Calculated properties

| formula | space group | functional | remark | result |
|---|---|---|---|---|
| MgCd3Zn3S7 | R3m, rhombohedral | PBEsol | - | elastic modulus C13 45.47 GPa; elastic modulus C33 118.8 GPa; elastic modulus C44 18.84 GPa; Poisson's ratio ν_H in the Hill approximation 0.347; polycrystalline longitudinal sound velocity 4.766 km/s; polycrystalline transverse sound velocity 2.304 km/s |
| BeCd2STe2 | I-4m2, tetragonal | PBEsol | - | elastic modulus C13 44.58 GPa; elastic modulus C33 76.71 GPa; elastic modulus C44 27.76 GPa; Poisson's ratio ν_H in the Hill approximation 0.325; polycrystalline longitudinal sound velocity 3.883 km/s; polycrystalline transverse sound velocity 1.976 km/s |
| BaCaMg | I4mm, tetragonal | PBEsol | - | elastic modulus C13 14.80 GPa; elastic modulus C33 23.07 GPa; elastic modulus C44 15.92 GPa; Poisson's ratio ν_H in the Hill approximation 0.250; polycrystalline longitudinal sound velocity 3.312 km/s; polycrystalline transverse sound velocity 1.912 km/s |
| W2CuNi | P4/mmm, tetragonal | PBEsol | - | elastic modulus C13 234.2 GPa; elastic modulus C33 293.6 GPa; elastic modulus C44 148.2 GPa; direction-averaged Drude plasma frequency 5.929 eV; ω_p (basal plane) 6.304 eV; intraband plasma frequency ω_p (E ∥ c) 5.098 eV |
| TlCu3O2 | P-3m1, trigonal | PBEsol | doubtful: it relaxed to a cell whose proportions differ from the given one's by over 8% | elastic modulus C13 23.80 GPa; elastic modulus C33 25.26 GPa; elastic modulus C44 7.62 GPa; Poisson's ratio ν_H in the Hill approximation 0.376; polycrystalline longitudinal sound velocity 2.285 km/s; polycrystalline transverse sound velocity 1.018 km/s |
| NiCuPb2 | P-3m1, trigonal | HSE06 | - | elastic modulus C13 61.30 GPa; elastic modulus C33 107.7 GPa; elastic modulus C44 49.21 GPa; Poisson's ratio ν_H in the Hill approximation 0.336; polycrystalline longitudinal sound velocity 3.218 km/s; polycrystalline transverse sound velocity 1.599 km/s |
| LiZnPO4 | I-4, tetragonal | PBEsol | - | elastic modulus C13 58.23 GPa; elastic modulus C33 92.66 GPa; elastic modulus C44 40.71 GPa; Poisson's ratio ν_H in the Hill approximation 0.311; polycrystalline longitudinal sound velocity 5.553 km/s; polycrystalline transverse sound velocity 2.910 km/s |
| PtNi2Pb | I-4m2, tetragonal | PBEsol | - | elastic modulus C13 159.5 GPa; elastic modulus C33 239.5 GPa; elastic modulus C44 38.02 GPa; Poisson's ratio ν_H in the Hill approximation 0.398; polycrystalline longitudinal sound velocity 3.963 km/s; polycrystalline transverse sound velocity 1.633 km/s |
| ZrIn2Ga | I4/mmm, tetragonal | HSE06 | - | elastic modulus C13 42.55 GPa; elastic modulus C33 173.1 GPa; elastic modulus C44 67.42 GPa; Poisson's ratio ν_H in the Hill approximation 0.216; polycrystalline longitudinal sound velocity 4.787 km/s; polycrystalline transverse sound velocity 2.882 km/s |
| Mg2ZnSeTe2 | I-4m2 | PBEsol | - | elastic modulus C13 37.07 GPa; elastic modulus C33 55.77 GPa; elastic modulus C44 21.75 GPa; Poisson's ratio ν_H in the Hill approximation 0.336; polycrystalline longitudinal sound velocity 3.916 km/s; polycrystalline transverse sound velocity 1.945 km/s |
| LaLuO3 | P-6m2, hexagonal | PBEsol | - | elastic modulus C13 53.22 GPa; elastic modulus C33 334.4 GPa; elastic modulus C44 31.91 GPa; Poisson's ratio ν_H in the Hill approximation 0.341; polycrystalline longitudinal sound velocity 5.155 km/s; polycrystalline transverse sound velocity 2.534 km/s |
| KAuO | I4/mmm, tetragonal | PBEsol | - | elastic modulus C13 14.11 GPa; elastic modulus C33 59.04 GPa; elastic modulus C44 9.15 GPa; Poisson's ratio ν_H in the Hill approximation 0.302; polycrystalline longitudinal sound velocity 2.860 km/s; polycrystalline transverse sound velocity 1.524 km/s |
| Bi2STeBr2 | P3m1 | optPBE-vdW | - | elastic modulus C13 9.83 GPa; elastic modulus C33 20.68 GPa; elastic modulus C44 6.49 GPa; Poisson's ratio ν_H in the Hill approximation 0.279 |
| Na2MgSiSe4 | I-42m, tetragonal | PBEsol | - | elastic modulus C13 14.78 GPa; elastic modulus C33 90.38 GPa; elastic modulus C44 10.55 GPa; Poisson's ratio ν_H in the Hill approximation 0.310; polycrystalline longitudinal sound velocity 3.559 km/s; polycrystalline transverse sound velocity 1.868 km/s |
| ScGeSbS4 | R3m, rhombohedral | rVV10 | - | elastic modulus C13 21.88 GPa; elastic modulus C33 43.77 GPa; elastic modulus C44 22.11 GPa; Poisson's ratio ν_H in the Hill approximation 0.253 |
| ZnAlAsS | R3m, rhombohedral | PBEsol | - | elastic modulus C13 40.27 GPa; elastic modulus C33 140.5 GPa; elastic modulus C44 32.48 GPa; Poisson's ratio ν_H in the Hill approximation 0.282; polycrystalline longitudinal sound velocity 5.575 km/s; polycrystalline transverse sound velocity 3.072 km/s |
| Ti2ZrZn | P4mm | PBEsol | - | elastic modulus C13 104.8 GPa; elastic modulus C33 140.6 GPa; elastic modulus C44 75.50 GPa; direction-averaged Drude plasma frequency 3.848 eV; ω_p (basal plane) 4.146 eV; intraband plasma frequency ω_p (E ∥ c) 3.168 eV |
| TlMgBiBr6 | P312, trigonal | LDA | - | elastic modulus C13 16.97 GPa; elastic modulus C33 21.18 GPa; elastic modulus C44 9.11 GPa; Poisson's ratio ν_H in the Hill approximation 0.366; polycrystalline longitudinal sound velocity 2.433 km/s; polycrystalline transverse sound velocity 1.119 km/s |
| HgAlSeI | P3m1, trigonal | PBEsol | doubtful: it relaxed to a cell whose proportions differ from the given one's by over 8% | elastic modulus C13 5.68 GPa; elastic modulus C33 19.01 GPa; elastic modulus C44 4.56 GPa; Poisson's ratio ν_H in the Hill approximation 0.263; polycrystalline longitudinal sound velocity 2.304 km/s; polycrystalline transverse sound velocity 1.307 km/s |
| Sc2PbSnO6 | R3, rhombohedral | PBEsol | - | elastic modulus C13 94.00 GPa; elastic modulus C33 195.8 GPa; elastic modulus C44 55.30 GPa; Poisson's ratio ν_H in the Hill approximation 0.322; polycrystalline longitudinal sound velocity 5.855 km/s; polycrystalline transverse sound velocity 3.003 km/s |
| Ca3Al2Te6 | R3, rhombohedral | PBEsol | - | elastic modulus C13 7.58 GPa; elastic modulus C33 32.83 GPa; elastic modulus C44 6.97 GPa; Poisson's ratio ν_H in the Hill approximation 0.349; polycrystalline longitudinal sound velocity 2.638 km/s; polycrystalline transverse sound velocity 1.269 km/s |
| GaAl2BN4 | I-4 | PBEsol | - | elastic modulus C13 175.2 GPa; elastic modulus C33 336.5 GPa; elastic modulus C44 200.8 GPa; Poisson's ratio ν_H in the Hill approximation 0.242; Vickers hardness H_V from an empirical formula 21.74 GPa; polycrystalline longitudinal sound velocity 10.02 km/s |
| Sc2N | P-3m1 | PBEsol | - | elastic modulus C13 31.71 GPa; elastic modulus C33 192.9 GPa; elastic modulus C44 3.97 GPa; direction-averaged Drude plasma frequency 3.346 eV; ω_p (basal plane) 3.601 eV; intraband plasma frequency ω_p (E ∥ c) 2.768 eV |
| ScZr2Si | I-4m2, tetragonal | PBEsol | - | elastic modulus C13 67.32 GPa; elastic modulus C33 142.4 GPa; elastic modulus C44 57.40 GPa; direction-averaged Drude plasma frequency 3.379 eV; ω_p (basal plane) 3.686 eV; intraband plasma frequency ω_p (E ∥ c) 2.661 eV |